First-principles data

Formula; Symmetry; System; Theory; Result
trigonal Hf2Ni3Si4; #164; -; AM05; mean density of states in a window of roughly ±0.2 eV centred on EF 0.358 states/eV per atom
tetragonal Ca2Ir3As4; #99; at the lattice parameters of Ca2Co3As4; DFT-r2SCAN; mean density of states in a window of roughly ±0.2 eV centred on EF 0.351 states/eV per atom
tetragonal Lu3PdNi2; #123; -; DFT (LDA); mean density of states in a window of roughly ±0.2 eV centred on EF 0.585 states/eV per atom
hexagonal AgNiS2; #194; -; PBEsol+SOC; mean density of states in a window of roughly ±0.2 eV centred on EF 0.642 states/eV per atom
AlNbCN; C2/m; on the lattice of VNbCN; DFT-r2SCAN; mean density of states in a window of roughly ±0.2 eV centred on EF 0.239 states/eV per atom
tetragonal HgTaNi2; #123; -; LDA (VWN); "mean density of states in a window of roughly ±0.2 eV centred on EF 0.478 states/eV per atom; average vF 3.913 10⁵ m/s"
hexagonal DyZnSi; #187; -; PBEsol+SOC; "mean density of states in a window of roughly ±0.2 eV centred on EF 2.402 states/eV per atom; maximum spin magnetic moment on a single atom 4.593 Bohr magnetons; maximum on-site orbital magnetic moment (absolute value) 2.658 Bohr magnetons"
monoclinic Cu2ZnSi2; #12; -2% (001) biaxial strain; DFT-PBEsol; "mean density of states in a window of roughly ±0.2 eV centred on EF 0.256 states/eV per atom; average in-plane stress (σxx + σyy)/2 (tensile > 0) -2.094 GPa"